Zn$_{2}$SSe in P-4m2, +3% equibiaxial strain in (001)
functional: DFT (PBEsol)
bulk modulus B$_{0}$: 65 GPa